DFT results

FeAgAsO4 in I-4 by PBEsol+DMFT → largest persistent d-electron local moment in the paramagnet 3.834 Bohr magnetons, largest instantaneous d-electron local moment 3.862 Bohr magnetons
CoCr2Ge in F-43m by PBEsol+DMFT → largest persistent d-electron local moment in the paramagnet 1.017 Bohr magnetons, largest instantaneous d-electron local moment 2.151 Bohr magnetons
GaMoO4 in I41md, (110) surface plane, film thickness 9.2 Å by PBEsol+DMFT → largest persistent d-electron local moment in the paramagnet 1.492 Bohr magnetons, largest instantaneous d-electron local moment 2.029 Bohr magnetons
NiCoRuV in Pmmm by PBEsol+DMFT → largest persistent d-electron local moment in the paramagnet 0.518 Bohr magnetons, largest instantaneous d-electron local moment 1.853 Bohr magnetons